According to r²SCAN, polar orthorhombic (space group No. 29) Hf0.5Zr0.5O2 co-substituted with Gd (3.12% of cation sites) and Ga (3.12% of cation sites) plus compensating O-site vacancies (1.56% of O sites) (zero stress, single Hf15Zr15GdGaO63 SQS, single domain, axis 1 ∥ long axis, axis 3 ∥ P (fluorite reference)) (remark: not checked against measurements) has an elastic tensor component C11 of 334 GPa, an elastic tensor component C22 of 393 GPa, an elastic tensor component C33 of 390 GPa, an elastic tensor component C23 of 131 GPa, an elastic tensor component C13 of 103 GPa and an elastic tensor component C12 of 137 GPa.
At the PBEsol level, wurtzite GaN doped with 8.33% Y on the cation sites ((0001) film, -1% biaxial strain, one Ga44Y4N48 SQS, single-domain) (remark: not checked against measurements) shows an elastic tensor component C11 of 317 GPa, an elastic tensor component C12 of 140 GPa, an elastic tensor component C13 of 109 GPa, an elastic tensor component C33 of 331 GPa and an elastic tensor component C44 of 78 GPa.
According to PBEsol, wurtzite ZnO doped with 8.33% Ca on the cation sites ((0001) film, +1% biaxial strain, one Zn44Ca4O48 SQS, single-domain) (remark: not checked against measurements) has an elastic tensor component C11 of 189 GPa, an elastic tensor component C12 of 115 GPa, an elastic tensor component C13 of 103 GPa, an elastic tensor component C33 of 165 GPa and an elastic tensor component C44 of 37 GPa.
At the PBEsol level, wurtzite-type AlN with scandium on 50% of the cation sites, filling adjoining basal planes sequentially (no applied stress or strain, Al24Sc24N48 cell, mono-domain) shows an elastic tensor component C11 of 269 GPa, an elastic tensor component C12 of 120 GPa, an elastic tensor component C13 of 132 GPa, an elastic tensor component C33 of 199 GPa and an elastic tensor component C44 of 67 GPa.
According to PBEsol, polar orthorhombic (Pca21) Hf0.5Zr0.5O2 with Sc on 6.25% of the cation sites and compensating vacancies on 1.56% of the O sites (biaxially strained (+2%) (111) film, one Hf15Zr15Sc2O63 special quasi-random supercell, monodomain state, direction 1 the long axis and direction 3 the polar axis, with P measured from fluorite) (remark: not checked against measurements) has an elastic tensor component C11 of 300 GPa, an elastic tensor component C22 of 361 GPa, an elastic tensor component C33 of 365 GPa, an elastic tensor component C23 of 114 GPa, an elastic tensor component C13 of 85 GPa and an elastic tensor component C12 of 111 GPa.
According to LDA, the polar Pca2₁ phase of Hf0.5Zr0.5O2 doped with N on 6.25% of anion sites and compensated by vacancies on 3.12% of O sites (zero stress, single Hf16Zr16O58N4 SQS, single domain, axis 1 ∥ long axis, axis 3 ∥ P (fluorite reference)) (remark: not checked against measurements; the polar phase is strongly distorted) has an elastic tensor component C11 of 291 GPa, an elastic tensor component C22 of 438 GPa, an elastic tensor component C33 of 404 GPa, an elastic tensor component C23 of 148 GPa, an elastic tensor component C13 of 79 GPa and an elastic tensor component C12 of 151 GPa.
According to r²SCAN, wurtzite Al0.67Sc0.33N doped with 8.33% Y on the cation sites ((0001) film, 0% biaxial strain, one Al28Sc16Y4N48 SQS, single-domain) (remark: not checked against measurements) has an elastic tensor component C11 of 277 GPa, an elastic tensor component C12 of 145 GPa, an elastic tensor component C13 of 129 GPa, an elastic tensor component C33 of 197 GPa and an elastic tensor component C44 of 95 GPa.
According to r²SCAN, wurtzite AlN doped with 33.3% Lu on the cation sites ((0001) film, +3% biaxial strain, one Al32Lu16N48 SQS, single-domain) (remark: not checked against measurements) has an elastic tensor component C11 of 255 GPa, an elastic tensor component C12 of 114 GPa, an elastic tensor component C13 of 117 GPa, an elastic tensor component C33 of 185 GPa and an elastic tensor component C44 of 107 GPa.
According to PBEsol, wurtzite GaN doped with 16.7% La on the cation sites (single-domain, fully relaxed Ga40La8N48 supercell, one special quasi-random structure) (remark: not checked against measurements) has an elastic tensor component C11 of 248 GPa, an elastic tensor component C12 of 121 GPa, an elastic tensor component C13 of 100 GPa, an elastic tensor component C33 of 269 GPa and an elastic tensor component C44 of 62 GPa.
According to LDA, Ge-doped polar orthorhombic (Pca2_1) ZrO2 with Ge on 3.12% of the cation sites and uncompensated vacancies on 3.12% of the O sites (zero stress, single Zr31GeO62 SQS, single domain, axis 1 ∥ long axis, axis 3 ∥ P (fluorite reference)) (remark: not checked against measurements) has an elastic tensor component C11 of 369 GPa, an elastic tensor component C22 of 353 GPa, an elastic tensor component C33 of 335 GPa, an elastic tensor component C23 of 119 GPa, an elastic tensor component C13 of 119 GPa and an elastic tensor component C12 of 153 GPa.
At the r²SCAN level, wurtzite AlN doped with 50% Y on the cation sites (single-domain, fully relaxed Al24Y24N48 supercell, one special quasi-random structure) (remark: not checked against measurements) shows an elastic tensor component C11 of 206 GPa, an elastic tensor component C12 of 123 GPa, an elastic tensor component C13 of 113 GPa, an elastic tensor component C33 of 173 GPa and an elastic tensor component C44 of 75 GPa.
According to r²SCAN, wurtzite AlN with Ca on 8.33% of the cation sites and Zr on 8.33% of the cation sites ((0001) film at -1% biaxial strain, one quasi-random Al40Ca4Zr4N48 cell, single domain) (remark: not checked against measurements) has an elastic tensor component C11 of 339 GPa, an elastic tensor component C12 of 146 GPa, an elastic tensor component C13 of 118 GPa, an elastic tensor component C33 of 311 GPa and an elastic tensor component C44 of 94 GPa.
At the HSE06 level, wurtzite GaN with 25% Sc on the cation sublattice, the Sc atoms occupying only every other basal plane (no applied stress or strain, Ga36Sc12N48 cell, mono-domain) (remark: not checked against measurements) shows an elastic tensor component C11 of 309 GPa, an elastic tensor component C12 of 131 GPa, an elastic tensor component C13 of 114 GPa, an elastic tensor component C33 of 294 GPa and an elastic tensor component C44 of 78 GPa.
According to r2SCAN+rVV10, Ge,Ti-codoped polar orthorhombic Hf0.5Zr0.5O2 (Pca2₁) with 6.25% Ge and 6.25% Ti on the cation sites (zero stress, single Hf14Zr14Ge2Ti2O64 SQS, single domain, axis 1 ∥ long axis, axis 3 ∥ P (fluorite reference)) (remark: not checked against measurements) has an elastic tensor component C11 of 270 GPa, an elastic tensor component C22 of 377 GPa, an elastic tensor component C33 of 382 GPa, an elastic tensor component C23 of 126 GPa, an elastic tensor component C13 of 74 GPa and an elastic tensor component C12 of 102 GPa.
According to r2SCAN+rVV10, polar orthorhombic (space group No. 29) ZrO2 co-substituted with Y (3.12% of cation sites) and Ga (3.12% of cation sites) plus compensating O-site vacancies (1.56% of O sites) (zero stress, single Zr30YGaO63 SQS, single domain, axis 1 ∥ long axis, axis 3 ∥ P (fluorite reference)) (remark: not checked against measurements) has an elastic tensor component C11 of 342 GPa, an elastic tensor component C22 of 385 GPa, an elastic tensor component C33 of 381 GPa, an elastic tensor component C23 of 130 GPa, an elastic tensor component C13 of 108 GPa and an elastic tensor component C12 of 144 GPa.
At the r2SCAN+rVV10 level, wurtzite AlN doped with 12.5% Sc on the cation sites (single-domain, fully relaxed Al42Sc6N48 supercell, one special quasi-random structure) shows an elastic tensor component C11 of 365 GPa, an elastic tensor component C12 of 145 GPa, an elastic tensor component C13 of 122 GPa, an elastic tensor component C33 of 308 GPa and an elastic tensor component C44 of 113 GPa.
According to PBEsol, wurtzite ZnO doped with 8.33% Cd on the cation sites (single-domain, fully relaxed Zn44Cd4O48 supercell, one special quasi-random structure) (remark: not checked against measurements; the gap is narrow, which makes responses unsure) has an elastic tensor component C11 of 194 GPa, an elastic tensor component C12 of 121 GPa, an elastic tensor component C13 of 108 GPa, an elastic tensor component C33 of 204 GPa and an elastic tensor component C44 of 34 GPa.
At the r²SCAN level, wurtzite AlN alloyed with Sr and Ti at 12.5% and 12.5% of the cation sites, respectively (single-domain, fully relaxed Al36Sr6Ti6N48 supercell, one special quasi-random structure) (remark: not checked against measurements) shows an elastic tensor component C11 of 288 GPa, an elastic tensor component C12 of 129 GPa, an elastic tensor component C13 of 105 GPa, an elastic tensor component C33 of 279 GPa and an elastic tensor component C44 of 85 GPa.
At the HSE06 level, wurtzite Al0.75Sc0.25N doped with 12.5% Gd on the cation sites (single-domain, fully relaxed Al30Sc12Gd6N48 supercell, one special quasi-random structure) (remark: not checked against measurements) shows an elastic tensor component C11 of 272 GPa, an elastic tensor component C12 of 141 GPa, an elastic tensor component C13 of 125 GPa, an elastic tensor component C33 of 208 GPa and an elastic tensor component C44 of 93 GPa.
At the r2SCAN+rVV10 level, wurtzite ZnO with Mg on 50% of the cation sites ((0001) film at -2% biaxial strain, one quasi-random Zn24Mg24O48 cell, single domain) (remark: not checked against measurements) shows an elastic tensor component C11 of 215 GPa, an elastic tensor component C12 of 128 GPa, an elastic tensor component C13 of 110 GPa, an elastic tensor component C33 of 230 GPa and an elastic tensor component C44 of 39 GPa.
According to LDA, polar orthorhombic (Pca21) Hf0.5Zr0.5O2 with La on 6.25% of the cation sites, Al on 6.25% of the cation sites and compensating vacancies on 3.12% of the O sites (stress-free, one quasi-random Hf14Zr14La2Al2O62 cell, single domain, axis 1 the long one and 3 along the polarization as counted from fluorite) (remark: not checked against measurements; the polar phase is strongly distorted) has an elastic tensor component C11 of 298 GPa, an elastic tensor component C22 of 369 GPa, an elastic tensor component C33 of 374 GPa, an elastic tensor component C23 of 134 GPa, an elastic tensor component C13 of 124 GPa and an elastic tensor component C12 of 154 GPa.
According to PBEsol, wurtzite GaN with Er on 25% of the cation sites (stress-free, one quasi-random Ga36Er12N48 cell, single domain) (remark: not checked against measurements) has an elastic tensor component C11 of 255 GPa, an elastic tensor component C12 of 127 GPa, an elastic tensor component C13 of 113 GPa, an elastic tensor component C33 of 239 GPa and an elastic tensor component C44 of 68 GPa.
According to PBEsol, polar orthorhombic (Pca21) HfO2 ((101) film at -2% biaxial strain, single domain, axis 1 the long one and 3 along the polarization as counted from fluorite) (remark: not checked against measurements) has an elastic tensor component C11 of 432 GPa, an elastic tensor component C22 of 394 GPa, an elastic tensor component C33 of 394 GPa, an elastic tensor component C23 of 139 GPa, an elastic tensor component C13 of 136 GPa and an elastic tensor component C12 of 184 GPa.
At the HSE06 level, ZrO2, polar orthorhombic Pca21 structure, O sublattice 1.56% vacant with no charge compensation (zero stress, Zr32O63 supercell, single domain, axis 1 ∥ long axis, axis 3 ∥ P (fluorite reference)) (remark: not checked against measurements) shows an elastic tensor component C11 of 354 GPa, an elastic tensor component C22 of 396 GPa, an elastic tensor component C33 of 382 GPa, an elastic tensor component C23 of 127 GPa, an elastic tensor component C13 of 101 GPa and an elastic tensor component C12 of 137 GPa.